Relaxed structures from a DFT study of these cases:
- an O vacancy with added 2 H near the interface of monoclinic HfO2(001) on amorphous SiO2
- an O vacancy near the interface of monoclinic HfO2(001) on amorphous SiO2

They can include metastable forms and reference structures, such as a clean host or a free molecule. Learned potentials proposed many of the starting structures, and made any amorphous part.

A periodic cell (H2Hf50O177Si39, charge -2), relaxed in r2SCAN:
268
Lattice="11.4649 0 0 0.1224 11.5557 0 0 0 26.6217" pbc="T T T"
O 0.511 4.101 0.043
O 3.444 11.332 0.047
O 10.499 1.852 0.082
O 2.876 8.655 0.09
O 7.928 8.846 0.103
O 1.149 6.749 0.179
O 6.159 4.188 0.263
O 2.77 2.314 0.469
O 9.643 5.34 0.507
O 0.583 9.338 0.499
O 7.439 0.24 0.661
Hf 5.648 11.412 0.74
O 5.443 7 0.826
Hf 3.523 6.808 1.008
Hf 9.995 9.048 0.975
Hf 0.783 2.26 1.212
Hf 7.753 4.53 1.222
Hf 9.117 0.825 1.393
Hf 4.737 3.222 1.364
Hf 0.131 5.611 1.58
Hf 2.438 10.126 1.555
O 1.2 0.342 1.737
O 3.601 4.903 1.718
Hf 6.82 8.016 1.697
O 8.32 2.731 1.756
O 5.833 9.719 1.874
O 10.636 7.388 1.984
O 5.498 1.483 2.328
O 10.14 10.721 2.367
O 0.923 3.805 2.524
O 7.763 6.193 2.453
O 3.314 8.395 2.57
O 10.824 1.785 2.711
O 8.626 8.704 2.713
O 3.909 11.015 2.706
O 6.301 4.059 2.79
O 1.713 6.31 2.772
O 3.567 2.896 3.202
O 10.345 5.157 3.217
O 8.224 0.649 3.292
O 1.261 9.777 3.25
Hf 0.226 0.047 3.635
O 5.966 7.639 3.558
Hf 7.153 2.341 3.679
Hf 2.635 4.641 3.687
Hf 9.489 7.007 3.713
Hf 4.884 9.373 3.844
Hf 4 1.076 4.007
Hf 10.873 3.385 4.146
Hf 1.766 7.97 4.115
Hf 8.698 10.357 4.079
Hf 6.346 5.712 4.182
O 1.937 0.856 4.348
O 6.687 10.247 4.301
O 4.338 5.447 4.429
O 8.866 3.099 4.477
O 11.22 7.584 4.556
O 5.877 1.402 4.994
O 10.588 10.59 5.014
O 1.319 3.663 5.072
O 8.252 5.962 5.088
O 3.589 8.233 5.118
O 11.151 1.507 5.305
O 4.28 10.881 5.272
O 6.62 3.833 5.362
O 2.065 6.089 5.383
O 8.939 8.449 5.379
O 3.596 2.089 5.877
O 10.514 4.42 5.941
O 1.375 8.997 5.908
H 5.58 9.076 5.94
O 8.306 11.276 5.928
O 5.986 6.586 6.071
Hf 1.61 1.752 6.256
Hf 8.492 4.102 6.331
Hf 10.874 8.652 6.345
Hf 6.285 10.838 6.265
Hf 3.939 6.38 6.362
Hf 9.908 0.443 6.687
Hf 5.334 2.748 6.687
Hf 3.192 9.667 6.698
Hf 0.794 5.09 6.77
Hf 7.693 7.432 6.812
O 2.153 11.456 6.986
O 8.984 2.269 7.107
O 4.364 4.546 7.084
O 11.357 6.896 7.242
O 6.208 1.04 7.624
O 10.889 10.309 7.603
O 1.661 3.372 7.673
O 8.58 5.705 7.738
O 4.025 7.957 7.74
O 0.111 1.312 7.905
O 4.849 10.485 7.871
O 7.036 3.658 7.956
O 2.455 5.928 8.016
O 9.381 8.207 8.062
O 8.838 0.112 8.512
O 4.316 2.475 8.516
O 2.047 9.328 8.476
O 11.161 4.731 8.594
O 6.698 7.105 8.655
Hf 1.112 11.126 8.823
Hf 7.897 1.896 8.883
Hf 3.358 4.231 8.946
Hf 5.698 8.858 8.979
Hf 10.272 6.548 9.083
Hf 4.736 0.6 9.249
Hf 0.173 2.908 9.321
Hf 7.153 5.252 9.374
Hf 2.52 7.584 9.418
Hf 9.339 9.876 9.361
O 2.708 0.325 9.585
O 5.149 4.978 9.775
O 9.641 2.407 9.885
O 7.406 9.441 9.885
O 0.568 7.098 9.955
O 11.248 10.167 10.15
O 6.615 0.886 10.225
O 2.019 3.209 10.242
O 9.008 5.368 10.33
O 4.416 7.732 10.319
O 5.067 10.36 10.412
O 0.488 1.043 10.479
O 7.337 3.35 10.499
O 2.885 5.588 10.622
O 9.782 7.892 10.804
O 4.325 1.647 11.024
O 2.167 8.791 11.104
O 8.968 10.961 11.137
O 11.247 3.876 11.213
Hf 2.35 1.177 11.51
O 6.8 6.245 11.493
Hf 9.203 3.668 11.553
Hf 4.799 5.976 11.56
Hf 10.614 0.122 11.699
Hf 0.228 8.258 11.738
Hf 6.127 2.202 11.759
Hf 7.062 10.323 11.77
Hf 1.546 4.57 11.942
H 5.873 8.763 11.875
Hf 4.011 9.415 11.891
O 3.052 11.095 12.249
O 5.076 3.962 12.373
O 1.509 6.771 12.544
Hf 8.494 7.102 12.471
O 8.028 8.951 12.741
O 11.224 10.001 12.667
O 9.648 1.694 12.795
O 2.564 2.909 12.772
O 7.208 0.687 12.881
O 7.632 3.11 13.014
O 9.42 5.012 13.044
O 4.019 7.569 12.982
O 0.676 0.591 13.081
O 5.407 10.624 13.149
O 3.311 5.231 13.284
O 10.578 7.134 13.305
O 4.848 1.8 13.527
Si 3.978 3.373 13.463
Si 8.242 1.732 13.623
O 0.511 4.732 13.636
Si 2.747 6.742 13.583
Si 10.662 5.583 13.944
O 1.608 9.475 14.067
Si 0.597 10.867 14.108
Si 4.953 0.266 14.188
O 8.029 6.799 14.422
O 10.576 10.671 14.872
O 3.706 11.5 14.921
O 3.928 3.551 15.041
O 2.344 7.192 15.089
O 8.153 1.71 15.255
O 6.009 0.332 15.411
Si 1.722 8.653 15.47
O 1.271 11.521 15.546
O 10.473 5.353 15.552
Si 8.154 7.426 15.878
O 9.042 8.782 15.886
O 0.229 8.591 16.077
Si 10.404 9.605 16.06
Si 2.711 11.124 16.109
Si 6.851 1.425 16.225
O 2.716 9.512 16.423
O 5.992 2.789 16.509
Si 4.573 3.593 16.493
O 6.685 7.757 16.451
O 4.724 5.164 16.84
Si 10.175 5.662 17.107
O 8.78 6.465 17.06
O 3.071 0.311 17.457
O 3.458 2.953 17.469
O 10.356 10.363 17.483
O 7.202 0.772 17.669
O 11.399 6.547 17.705
O 4.471 7.724 17.669
Si 5.99 8.314 17.775
O 6.271 9.9 17.811
Si 4.088 6.167 17.94
O 2.495 5.994 18.055
O 10.067 4.433 18.207
Si 2.948 1.676 18.298
O 1.405 1.834 18.74
Si 7.029 11.059 18.655
Si 1.103 6.335 18.791
Si 10.082 10.574 19.04
O 6.54 7.739 19.206
O 4.811 5.729 19.323
O 8.471 10.633 19.284
O 10.714 0.368 19.499
O 3.923 1.604 19.57
Si 10.69 4.307 19.727
O 1.305 7.674 19.654
O 0.634 5.117 19.75
Si 0.351 1.465 19.916
O 10.741 9.368 19.911
O 5.984 11.365 19.854
Si 6.033 6.474 20.071
O 10.965 2.798 20.202
O 7.277 5.481 20.292
O 1.821 10.095 20.444
Si 0.714 8.898 20.499
Si 4.805 0.762 20.613
O 9.715 4.915 20.87
O 1.209 0.969 21.217
O 5.764 1.779 21.412
Si 8.251 5.051 21.51
O 5.424 6.874 21.527
O 3.825 11.512 21.525
Si 2.221 11.202 21.577
O 5.162 4.239 21.982
O 7.688 3.621 22.095
O 0.535 8.472 22.054
Si 6.185 3.028 22.325
Si 4.995 5.735 22.597
O 8.238 6.224 22.652
O 1.75 10.578 23.015
O 3.512 5.881 23.146
Si 0.747 9.329 23.412
O 6.023 2.465 23.841
O 5.987 5.835 23.87
O 10.779 9.84 23.927
Si 7.371 6.631 23.985
O 10.108 0.718 24.307
O 7.077 8.19 24.254
O 11.22 3.003 24.399
O 1.705 4.679 24.371
O 8.272 10.411 24.481
O 3.519 1.448 24.556
Si 3.206 5.196 24.598
O 1.333 8.405 24.591
O 10.708 5.526 24.734
Si 9.797 10.779 24.788
Si 4.799 2.438 24.883
O 4.146 3.907 24.91
Si 0.316 4.373 25.06
Si 11.085 1.621 25.184
O 8.152 6.048 25.278
Si 7.254 9.437 25.306
O 1.12 1.062 25.608
O 3.447 6.232 25.749
O 5.932 10.232 25.723
Si 9.691 6.253 25.76
Si 2.747 1.101 25.947
O 10.134 7.766 25.969
Si 1.375 8.237 26.197
O 5.22 1.846 26.345
O 9.968 10.785 26.398

A periodic cell (H2Hf50O177Si39, charge +4), relaxed in r2SCAN:
268
Lattice="11.4649 0 0 0.1224 11.5557 0 0 0 26.6217" pbc="T T T"
O 0.52 4.088 0.021
O 10.453 1.858 0.077
O 2.862 8.655 0.064
O 7.951 8.857 0.138
O 3.407 11.33 0.057
O 1.187 6.742 0.19
O 6.111 4.185 0.3
O 2.762 2.296 0.502
O 0.573 9.318 0.468
O 7.427 0.301 0.605
O 9.656 5.3 0.551
Hf 5.661 11.439 0.664
O 5.447 7.083 0.791
Hf 3.533 6.786 0.858
Hf 9.997 9.021 0.928
Hf 0.756 2.259 1.166
Hf 7.739 4.524 1.193
Hf 4.671 3.212 1.322
Hf 9.119 0.783 1.351
Hf 0.141 5.581 1.532
Hf 2.351 10.132 1.468
O 1.145 0.325 1.749
O 3.584 4.935 1.74
Hf 6.838 8.036 1.672
O 8.281 2.701 1.804
O 10.646 7.367 1.997
O 5.964 9.824 2.041
O 5.456 1.498 2.361
O 10.129 10.71 2.414
O 0.92 3.789 2.523
O 7.74 6.197 2.458
O 3.279 8.395 2.553
O 10.796 1.769 2.725
O 3.828 11.015 2.699
O 6.306 4.072 2.821
O 1.656 6.303 2.825
O 8.626 8.683 2.756
O 3.533 2.901 3.209
O 10.336 5.111 3.227
O 8.062 0.501 3.283
O 1.249 9.761 3.268
O 5.924 7.634 3.547
Hf 0.222 0.033 3.621
Hf 7.162 2.324 3.598
Hf 2.613 4.656 3.666
Hf 9.536 6.953 3.653
Hf 4.703 9.381 3.65
Hf 3.943 1.106 3.964
Hf 10.879 3.353 4.13
Hf 1.745 7.953 4.098
Hf 8.756 10.304 4.067
Hf 6.327 5.691 4.154
O 1.945 0.826 4.383
O 8.86 2.999 4.505
O 4.341 5.428 4.495
O 11.232 7.581 4.563
H 6.688 8.688 4.602
O 6.686 9.662 4.783
O 5.885 1.318 5.005
O 10.542 10.547 5.044
O 1.314 3.646 5.093
O 8.267 5.867 5.115
O 3.641 8.271 5.154
O 11.162 1.451 5.336
O 4.398 10.776 5.257
O 6.601 3.81 5.397
O 2.053 6.093 5.418
O 8.961 8.343 5.389
O 3.629 2.083 5.887
O 1.385 8.974 5.941
O 8.238 11.245 5.93
O 10.498 4.35 5.976
O 6.027 6.745 6.083
Hf 6.238 11.26 6.204
Hf 1.609 1.749 6.274
Hf 8.507 3.95 6.341
Hf 3.886 6.401 6.341
Hf 10.886 8.601 6.349
Hf 9.932 0.383 6.718
Hf 5.293 2.86 6.743
Hf 7.913 7.138 6.71
Hf 3.128 9.658 6.73
Hf 0.772 5.047 6.791
O 2.226 11.456 7.038
O 8.969 2.166 7.132
O 4.434 4.643 7.187
O 11.283 6.845 7.246
O 10.901 10.235 7.649
O 6.177 1.118 7.657
O 1.673 3.356 7.704
O 8.588 5.584 7.793
O 4.097 7.944 7.783
O 5.062 10.403 7.815
O 0.12 1.259 7.931
O 7.049 3.59 8.034
O 2.438 5.948 8.043
O 9.272 8.156 8.018
H 5.845 6.661 8.066
O 8.825 0.034 8.505
O 4.272 2.486 8.549
O 2.104 9.302 8.518
O 11.18 4.699 8.644
O 6.584 7.04 8.577
Hf 7.95 1.825 8.941
Hf 1.112 11.107 8.889
Hf 3.308 4.253 9.015
Hf 10.254 6.487 9.117
Hf 5.528 8.855 9.134
Hf 4.694 0.663 9.31
Hf 0.179 2.877 9.391
Hf 9.398 9.787 9.377
Hf 2.475 7.545 9.522
Hf 7.146 5.064 9.566
O 7.341 9.495 9.586
O 2.74 0.239 9.653
O 9.649 2.414 9.872
O 5.119 4.915 9.875
O 0.543 7.081 9.949
O 11.279 10.127 10.189
O 6.593 0.823 10.26
O 2.041 3.181 10.304
O 9.008 5.34 10.419
O 0.483 0.973 10.526
O 4.432 7.744 10.46
O 7.356 3.267 10.582
O 5.08 10.263 10.555
O 2.865 5.607 10.67
O 9.706 7.914 10.703
O 4.33 1.632 11.053
O 8.957 10.909 11.102
O 2.114 8.829 11.153
O 11.275 3.807 11.286
O 6.739 6.062 11.515
Hf 2.305 1.214 11.555
Hf 7.052 10.462 11.617
Hf 9.264 3.566 11.676
Hf 4.719 5.87 11.723
Hf 0.118 8.218 11.768
Hf 10.756 11.512 11.835
Hf 6.14 2.154 11.867
Hf 3.839 9.461 12.02
Hf 1.559 4.578 12.097
O 7.463 8.71 12.254
Hf 8.414 7.007 12.438
O 3.06 11.166 12.366
O 5.019 3.834 12.519
O 1.479 6.832 12.599
O 10.955 9.806 12.694
O 9.649 1.635 12.798
O 7.251 0.624 12.887
O 2.557 2.867 12.859
O 4.017 7.652 13.039
O 0.719 0.623 13.098
O 7.622 3.026 13.087
O 9.344 4.924 13.118
O 5.489 10.495 13.104
O 10.487 7.04 13.171
O 3.284 5.348 13.324
O 4.801 1.566 13.596
Si 4.005 3.073 13.596
Si 8.274 1.661 13.703
O 0.452 4.743 13.678
Si 2.714 6.847 13.657
Si 10.578 5.566 13.995
O 1.606 9.797 14.235
Si 5.057 0.021 14.292
O 8.078 6.973 14.364
Si 0.866 11.286 14.457
O 10.806 11.057 14.999
O 3.881 3.461 15.101
O 2.275 7.394 15.103
O 3.946 10.97 15.084
O 8.239 1.638 15.31
O 6.166 0.253 15.409
O 8.941 9.178 15.491
O 10.396 5.404 15.576
Si 1.582 8.801 15.554
O 1.573 0.426 15.667
Si 8.235 7.728 15.79
O 11.487 8.673 15.918
Si 10.33 9.83 15.981
Si 6.91 1.387 16.289
Si 2.922 11.124 16.326
O 6.032 2.753 16.417
O 6.768 7.879 16.404
Si 4.632 3.588 16.53
O 4.794 5.174 16.75
O 2.409 9.615 16.691
O 9.083 6.992 16.977
Si 10.279 5.913 17.123
O 10.211 10.412 17.457
O 3.457 0.343 17.554
O 3.581 2.985 17.575
O 0.208 6.6 17.565
O 4.585 7.72 17.658
O 7.196 0.794 17.75
Si 6.09 8.334 17.792
Si 4.235 6.152 17.932
O 6.325 9.921 17.858
O 2.659 5.976 18.126
O 10.01 4.767 18.267
Si 3.105 1.693 18.408
O 1.526 1.689 18.698
Si 1.252 6.383 18.784
Si 7.035 11.072 18.751
Si 10.074 10.605 19.051
O 5.044 5.655 19.24
O 6.692 7.709 19.175
O 8.481 10.676 19.379
O 10.752 0.383 19.461
O 1.409 7.738 19.632
O 3.997 1.702 19.732
Si 10.738 4.415 19.715
O 0.683 5.21 19.736
O 10.785 9.368 19.822
Si 0.396 1.485 19.852
O 5.949 11.339 19.912
O 11.036 2.857 19.964
Si 6.195 6.443 20.049
O 7.443 5.483 20.354
Si 0.749 8.938 20.459
O 1.825 10.161 20.462
Si 4.833 0.755 20.728
O 9.849 4.875 20.994
O 1.191 1.038 21.219
O 5.502 6.824 21.482
O 5.868 1.676 21.551
Si 8.369 5.009 21.587
Si 2.192 11.267 21.6
O 3.803 11.549 21.616
O 5.253 4.176 21.96
O 0.506 8.514 22.017
O 7.782 3.583 22.162
Si 6.281 2.989 22.36
Si 5.049 5.681 22.525
O 8.313 6.151 22.776
O 1.673 10.638 23.039
O 3.544 5.785 23.053
Si 0.716 9.347 23.375
O 6.071 2.505 23.916
O 5.965 5.802 23.869
Si 7.361 6.556 24.027
O 10.752 9.793 23.996
O 10.084 0.702 24.317
O 1.69 4.714 24.349
O 7.1 8.125 24.313
O 11.214 2.993 24.378
Si 3.218 5.163 24.507
O 8.234 10.414 24.527
O 3.519 1.429 24.559
O 1.316 8.389 24.552
O 10.669 5.499 24.75
Si 9.772 10.768 24.789
Si 4.799 2.43 24.868
O 4.098 3.874 24.982
Si 0.31 4.366 25.017
Si 11.053 1.625 25.163
Si 7.251 9.39 25.304
O 8.086 5.992 25.399
O 1.091 1.105 25.673
O 3.477 6.231 25.653
Si 9.653 6.196 25.777
O 5.915 10.139 25.804
Si 2.733 1.105 25.932
O 10.118 7.706 26.016
Si 1.369 8.218 26.135
O 5.194 1.82 26.36
O 9.939 10.791 26.432

A periodic cell (H2Hf50O177Si39, charge +4), relaxed in r2SCAN:
268
Lattice="11.4649 0 0 0.1224 11.5557 0 0 0 26.6217" pbc="T T T"
O 0.517 4.086 0.036
O 10.45 1.852 0.096
O 2.859 8.654 0.072
O 7.951 8.85 0.148
O 3.402 11.329 0.064
O 1.185 6.74 0.206
O 6.12 4.185 0.31
O 2.763 2.297 0.516
O 0.568 9.313 0.481
O 7.424 0.289 0.63
O 9.645 5.298 0.551
Hf 5.655 11.432 0.679
O 5.449 7.085 0.783
Hf 3.537 6.786 0.859
Hf 9.995 9.012 0.946
Hf 0.755 2.255 1.181
Hf 7.744 4.513 1.212
Hf 4.676 3.214 1.335
Hf 9.118 0.773 1.372
Hf 0.132 5.581 1.549
Hf 2.345 10.127 1.477
Hf 6.836 8.028 1.681
O 1.14 0.318 1.761
O 8.278 2.688 1.82
O 3.589 4.94 1.753
O 10.633 7.36 2.019
O 5.959 9.815 2.048
O 5.454 1.495 2.373
O 10.127 10.698 2.437
O 0.915 3.785 2.537
O 7.739 6.192 2.471
O 3.27 8.382 2.562
O 10.796 1.76 2.739
O 3.828 11.008 2.697
O 6.305 4.066 2.828
O 8.618 8.676 2.782
O 1.64 6.293 2.851
O 3.528 2.897 3.215
O 10.321 5.104 3.236
O 8.062 0.491 3.314
O 1.248 9.752 3.281
O 5.909 7.624 3.545
Hf 0.218 0.021 3.634
Hf 7.157 2.319 3.614
Hf 2.618 4.656 3.681
Hf 9.52 6.943 3.684
Hf 4.695 9.366 3.654
Hf 3.939 1.099 3.966
Hf 10.881 3.349 4.138
Hf 1.747 7.942 4.121
Hf 8.754 10.291 4.093
Hf 6.33 5.692 4.165
O 1.94 0.817 4.391
O 8.863 2.996 4.508
O 4.347 5.414 4.511
O 11.225 7.567 4.585
H 6.69 8.677 4.625
O 6.676 9.653 4.785
O 5.878 1.304 5.016
O 1.321 3.637 5.104
O 8.245 5.865 5.139
O 10.539 10.54 5.072
O 3.643 8.263 5.171
O 4.381 10.768 5.252
O 11.159 1.445 5.35
O 6.597 3.784 5.392
O 2.077 6.086 5.441
O 8.943 8.333 5.43
O 3.628 2.065 5.891
O 1.377 8.982 5.947
O 10.507 4.351 5.978
O 8.232 11.222 5.969
O 6.015 6.746 6.082
Hf 6.22 11.231 6.199
Hf 1.61 1.747 6.276
Hf 8.504 3.966 6.329
Hf 3.935 6.372 6.374
Hf 10.877 8.585 6.361
Hf 9.925 0.389 6.736
Hf 5.299 2.831 6.747
Hf 3.127 9.648 6.735
Hf 0.788 5.04 6.793
Hf 7.865 7.141 6.793
O 8.969 2.176 7.137
O 2.247 11.458 7.057
O 4.408 4.587 7.183
O 11.322 6.838 7.26
O 6.194 1.08 7.674
O 1.675 3.343 7.718
O 10.914 10.237 7.683
O 8.619 5.575 7.782
O 4.059 7.942 7.802
O 5.085 10.341 7.8
O 0.126 1.256 7.939
O 7.038 3.613 8.021
O 9.344 8.16 8.032
O 2.451 5.925 8.069
O 8.857 0.056 8.547
O 2.084 9.288 8.523
O 4.276 2.441 8.557
O 11.187 4.693 8.648
O 6.758 7.123 8.675
Hf 7.955 1.879 8.94
H 7.338 10.637 8.926
Hf 1.145 11.117 8.886
Hf 3.308 4.221 9.024
Hf 10.263 6.473 9.111
Hf 5.519 8.653 9.075
Hf 4.705 0.619 9.309
O 7.361 9.736 9.289
Hf 0.187 2.874 9.399
Hf 9.552 9.766 9.379
Hf 7.086 5.18 9.504
Hf 2.453 7.524 9.523
O 2.762 0.201 9.677
O 9.654 2.429 9.879
O 5.094 4.89 9.884
O 0.534 7.078 9.978
O 11.353 10.124 10.227
O 6.621 0.793 10.258
O 2.044 3.148 10.321
O 8.972 5.391 10.42
O 0.491 0.97 10.536
O 4.414 7.686 10.454
O 5.16 10.183 10.524
O 7.347 3.28 10.557
O 2.839 5.578 10.691
O 9.719 7.962 10.688
O 4.356 1.597 11.056
O 8.974 10.859 11.098
O 2.142 8.809 11.166
O 11.261 3.835 11.275
O 6.71 6.012 11.531
Hf 2.322 1.184 11.566
Hf 9.236 3.606 11.646
Hf 7.038 10.514 11.624
Hf 4.699 5.835 11.741
Hf 6.152 2.183 11.848
Hf 0.142 8.233 11.792
O 7.347 8.652 11.937
Hf 10.755 11.531 11.855
Hf 3.889 9.428 11.993
Hf 1.552 4.559 12.11
Hf 8.397 7.01 12.35
O 3.105 11.132 12.363
O 5.002 3.811 12.536
O 1.474 6.839 12.63
O 10.951 9.821 12.712
O 9.655 1.648 12.802
O 7.262 0.644 12.887
O 2.552 2.842 12.867
O 4.028 7.634 13.04
O 0.747 0.617 13.093
O 7.625 3.043 13.079
O 9.303 4.962 13.099
O 10.474 7.05 13.137
O 5.53 10.474 13.122
O 3.269 5.339 13.347
O 4.798 1.538 13.601
Si 3.997 3.033 13.61
Si 8.281 1.686 13.705
O 0.417 4.739 13.669
Si 2.718 6.846 13.672
Si 10.554 5.583 13.969
O 1.612 9.803 14.242
Si 5.069 0.005 14.303
O 8.042 7.105 14.271
Si 0.89 11.296 14.463
O 10.832 11.091 15.016
O 3.861 3.427 15.112
O 2.287 7.408 15.117
O 3.975 10.93 15.103
O 8.237 1.664 15.312
O 6.183 0.256 15.411
O 10.367 5.425 15.55
O 8.936 9.24 15.471
Si 1.58 8.81 15.561
O 1.617 0.446 15.652
Si 8.217 7.789 15.736
O 11.478 8.686 15.903
Si 10.336 9.858 15.98
Si 6.91 1.4 16.293
Si 2.939 11.124 16.332
O 6.024 2.761 16.419
O 6.753 7.922 16.363
Si 4.62 3.589 16.532
O 4.769 5.181 16.724
O 2.39 9.63 16.706
O 9.059 7.028 16.913
Si 10.25 5.944 17.093
O 0.177 6.63 17.546
O 10.214 10.415 17.464
O 3.474 0.354 17.554
O 3.578 2.998 17.594
O 4.577 7.727 17.627
O 7.19 0.804 17.754
Si 6.082 8.341 17.768
Si 4.212 6.164 17.906
O 6.314 9.928 17.861
O 2.633 6.005 18.093
O 9.98 4.798 18.238
Si 3.104 1.696 18.414
O 1.522 1.677 18.691
Si 1.227 6.406 18.76
Si 7.023 11.079 18.753
O 6.681 7.694 19.143
Si 10.064 10.613 19.058
O 5.013 5.66 19.216
O 8.47 10.681 19.377
O 10.737 0.394 19.464
O 1.387 7.752 19.62
O 3.987 1.709 19.743
Si 10.715 4.429 19.682
O 0.66 5.226 19.703
Si 0.386 1.495 19.843
O 10.768 9.379 19.838
O 11.028 2.873 19.923
O 5.936 11.345 19.914
Si 6.171 6.437 20.026
O 7.413 5.47 20.335
Si 0.737 8.947 20.464
O 1.81 10.171 20.465
Si 4.822 0.759 20.737
O 9.826 4.878 20.963
O 1.176 1.052 21.215
O 5.479 6.82 21.459
O 3.665 -0.001 21.62
O 5.86 1.675 21.56
Si 8.351 5.012 21.567
Si 2.175 11.279 21.603
O 5.244 4.176 21.963
O 0.505 8.516 22.023
O 7.773 3.588 22.156
Si 6.274 2.991 22.365
Si 5.039 5.684 22.519
O 8.302 6.165 22.745
O 1.657 10.647 23.042
O 3.537 5.781 23.057
Si 0.709 9.349 23.383
O 6.072 2.507 23.922
O 5.964 5.82 23.854
Si 7.364 6.567 24.01
O 10.744 9.789 24.006
O 10.084 0.698 24.334
O 7.104 8.134 24.309
O 11.2 2.995 24.396
O 1.696 4.689 24.361
Si 3.219 5.158 24.512
O 8.231 10.421 24.546
O 3.52 1.435 24.572
O 1.312 8.393 24.561
O 10.685 5.507 24.759
Si 9.77 10.766 24.807
Si 4.804 2.431 24.88
O 4.111 3.879 24.993
Si 0.312 4.363 25.032
Si 11.049 1.625 25.181
Si 7.25 9.389 25.315
O 8.096 5.996 25.371
O 1.09 1.111 25.686
O 3.467 6.232 25.654
Si 9.654 6.197 25.777
O 5.913 10.135 25.816
Si 2.733 1.108 25.944
O 10.121 7.704 26.03
Si 1.364 8.215 26.145
O 5.197 1.82 26.372
O 9.939 10.786 26.45
